{"formula": "Pb₂CdS₂Se", "sg": "Imm2", "case": "shear strain of +2.25% between the [001] and [100] directions", "xc": "evGW0@r2SCAN", "calculated minimum direct energy gap [eV]": 1.660}
{"formula": "Sn₃S₂Se₄", "sg": "P3m1", "xc": "HSE06+D3(BJ)", "calculated minimum direct energy gap [eV]": 1.728}